compound & space group & theory & result \\
\hline
Ba$_3$NiRu$_2$Ir$_3$Sb$_4$As$_2$ & C2 & PET-OMat-S (machine-learned potential) & polycrystalline shear modulus in the Voigt-Reuss-Hill approximation 24.36 GPa; isotropic Young's modulus in the Voigt–Reuss–Hill (VRH) scheme 64.70 GPa; highest Γ-point phonon frequency of the simulation cell 242.9 cm-1; mixing energy relative to Ba$_3$NiRu$_2$Ir$_3$As$_6$ and Ba$_3$NiRu$_2$Ir$_3$Sb$_6$ in the F222 structure 6.652 meV/atom; Poisson's ratio (Hill) 0.328; speed of sound (longitudinal, polycrystalline) 3.314 km/s \\
vanadium arsenide (VAs$_4$) & C2/c & SevenNet-0 (machine-learned potential) & polycrystalline shear modulus in the Voigt-Reuss-Hill approximation 20.45 GPa; isotropic Young's modulus in the Voigt–Reuss–Hill (VRH) scheme 56.11 GPa; highest Γ-point phonon frequency of the simulation cell 263.9 cm-1; Poisson's ratio (Hill) 0.372; speed of sound (longitudinal, polycrystalline) 4.104 km/s; isotropic aggregate V$_S$ 1.852 km/s \\
yttrium scandium indium nitride (Y$_3$Sc$_3$In$_2$N$_8$) & P2/m & GGA-PBEsol & polycrystalline shear modulus in the Voigt-Reuss-Hill approximation 114.4 GPa; isotropic Young's modulus in the Voigt–Reuss–Hill (VRH) scheme 284.4 GPa; Poisson's ratio (Hill) 0.244; speed of sound (longitudinal, polycrystalline) 7.460 km/s; isotropic aggregate V$_S$ 4.343 km/s; Debye temperature (elastic) 614.4 K \\
BaPd2Ga & Pmmn & SevenNet-l3i5 (machine-learned potential) & polycrystalline shear modulus in the Voigt-Reuss-Hill approximation 15.25 GPa; isotropic Young's modulus in the Voigt–Reuss–Hill (VRH) scheme 41.62 GPa; Poisson's ratio (Hill) 0.364; speed of sound (longitudinal, polycrystalline) 3.168 km/s; isotropic aggregate V$_S$ 1.464 km/s; Debye temperature (elastic) 169.1 K \\
cubic antiperovskite Sr$_3$SnO & - & optPBE-vdW & polycrystalline shear modulus in the Voigt-Reuss-Hill approximation 36.85 GPa; isotropic Young's modulus in the Voigt–Reuss–Hill (VRH) scheme 87.15 GPa; elastic constant C$_{11}$ 90.98 GPa; elastic constant C$_{12}$ 23.12 GPa; elastic constant C$_{44}$ 38.94 GPa; Poisson's ratio (Hill) 0.182 \\
ScZrFeSiGe & Cm & MACE-MPA-0 (machine-learned potential) & polycrystalline shear modulus in the Voigt-Reuss-Hill approximation 70.28 GPa; isotropic Young's modulus in the Voigt–Reuss–Hill (VRH) scheme 177.3 GPa; highest Γ-point phonon frequency of the simulation cell 408.5 cm-1; mixing energy relative to ScZrFeGe$_2$ and ScZrFeSi$_2$ in the C2/m structure 6.591 meV/atom; Poisson's ratio (Hill) 0.262; speed of sound (longitudinal, polycrystalline) 6.080 km/s \\
Sr-Ca-Pt-Ga compound SrCaPt$_6$Ga$_4$ & P6/mmm & HSE & polycrystalline shear modulus in the Voigt-Reuss-Hill approximation 74.20 GPa; isotropic Young's modulus in the Voigt–Reuss–Hill (VRH) scheme 189.6 GPa; elastic constant C$_{11}$ 236.3 GPa; elastic constant C$_{12}$ 79.38 GPa; elastic constant C$_{13}$ 90.55 GPa; elastic constant C$_{33}$ 293.9 GPa \\
Sc-Rh compound Sc$_3$Rh & Pnma & PET-OMat-S (machine-learned potential) & polycrystalline shear modulus in the Voigt-Reuss-Hill approximation 23.27 GPa; isotropic Young's modulus in the Voigt–Reuss–Hill (VRH) scheme 62.94 GPa; Poisson's ratio (Hill) 0.352; speed of sound (longitudinal, polycrystalline) 4.724 km/s; isotropic aggregate V$_S$ 2.254 km/s; Debye temperature (elastic) 271.2 K \\
Nb-Pd compound NbPd & C2/m & PET-MAD-S 1.6 (machine-learned potential) & polycrystalline shear modulus in the Voigt-Reuss-Hill approximation 48.35 GPa; isotropic Young's modulus in the Voigt–Reuss–Hill (VRH) scheme 133.0 GPa; Poisson's ratio (Hill) 0.375; speed of sound (longitudinal, polycrystalline) 4.910 km/s; isotropic aggregate V$_S$ 2.195 km/s; Debye temperature (elastic) 289.6 K \\
barium calcium oxide (BaCa$_3$O$_4$) & Pm$\bar{3}$m & r²SCAN & polycrystalline shear modulus in the Voigt-Reuss-Hill approximation 59.86 GPa; isotropic Young's modulus in the Voigt–Reuss–Hill (VRH) scheme 149.5 GPa; Poisson's ratio (Hill) 0.249; speed of sound (longitudinal, polycrystalline) 6.565 km/s; isotropic aggregate V$_S$ 3.797 km/s; Debye temperature (elastic) 497.2 K \\
AsBiCl₂Te₂ & #8 & PET-MAD-S 1.6+D3(BJ) (machine-learned potential) & polycrystalline shear modulus in the Voigt-Reuss-Hill approximation 12.42 GPa; isotropic Young's modulus in the Voigt–Reuss–Hill (VRH) scheme 31.12 GPa; highest Γ-point phonon frequency of the simulation cell 239.6 cm-1; mixing energy relative to TeAsCl and TeBiCl in the P63mc structure -7.406 meV/atom; Poisson's ratio (Hill) 0.253 \\
FrRbK2Br4 & P2/m & GGA-PBEsol & polycrystalline shear modulus in the Voigt-Reuss-Hill approximation 6.84 GPa; isotropic Young's modulus in the Voigt–Reuss–Hill (VRH) scheme 17.64 GPa; highest Γ-point phonon frequency of the simulation cell 122.5 cm-1; Poisson's ratio (Hill) 0.290; speed of sound (longitudinal, polycrystalline) 2.508 km/s; isotropic aggregate V$_S$ 1.364 km/s \\
GeC$_3$ & P$\bar{4}$m2 & r²SCAN & polycrystalline shear modulus in the Voigt-Reuss-Hill approximation 242.8 GPa; isotropic Young's modulus in the Voigt–Reuss–Hill (VRH) scheme 558.0 GPa; Poisson's ratio (Hill) 0.149; speed of sound (longitudinal, polycrystalline) 10.60 km/s; isotropic aggregate V$_S$ 6.806 km/s; Debye temperature (elastic) 1086 K \\
Al-Pt-Pd compound AlPtPd$_2$ & C2/m & PET-OMAD-S (machine-learned potential) & polycrystalline shear modulus in the Voigt-Reuss-Hill approximation 64.56 GPa; isotropic Young's modulus in the Voigt–Reuss–Hill (VRH) scheme 174.0 GPa; elastic constant C$_{11}$ 239.4 GPa; elastic constant C$_{12}$ 174.4 GPa; elastic constant C$_{13}$ 160.8 GPa; elastic constant C$_{33}$ 245.2 GPa \\
Cu$_2$TeBr$_6$ & R$\bar{3}$ & PET-MAD-S 1.6+D3(BJ) (machine-learned potential) & polycrystalline shear modulus in the Voigt-Reuss-Hill approximation 8.46 GPa; isotropic Young's modulus in the Voigt–Reuss–Hill (VRH) scheme 21.71 GPa; elastic constant C$_{11}$ 41.65 GPa; elastic constant C$_{12}$ 16.13 GPa; elastic constant C$_{13}$ 6.55 GPa; elastic constant C$_{33}$ 20.71 GPa \\
La-Cu-Al-In compound La$_3$Cu$_4$Al$_2$In$_2$ & Fmm2 & PET-OMat-S (machine-learned potential) & polycrystalline shear modulus in the Voigt-Reuss-Hill approximation 24.22 GPa; isotropic Young's modulus in the Voigt–Reuss–Hill (VRH) scheme 64.98 GPa; highest Γ-point phonon frequency of the simulation cell 330.5 cm-1; mixing energy relative to La$_3$Cu$_4$Al$_4$ and La$_3$Cu$_4$In$_4$ in the I$\bar{4}$3m structure 3.360 meV/atom; Poisson's ratio (Hill) 0.342; speed of sound (longitudinal, polycrystalline) 3.925 km/s \\